Computed values

Calculations on Ba2ZnGa intermetallic in P4/mmm with LAK yield a N(E) within ~0.2 eV of E_F of 0.762 states/eV per atom and an average electron speed at the Fermi level of 3.858 10⁵ m/s.

Calculations on B2AsSb in R3m with GGA-PBEsol (remark: without LO-TO splitting) yield an ω_max(Γ) of 674 cm⁻¹.

With MS1, we obtain for α-V2O5 in Pmmn (ε_biax = +3% in the (100) plane, all other strains zero) an E(ε) − E(0) of 9.444 meV per atom and a mean biaxial stress (tension positive) of 3.831 GPa.

Calculations on Bi3SbTe6 in Pm with r2SCAN+D4 yield a V/N of 34.8 Å3/atom.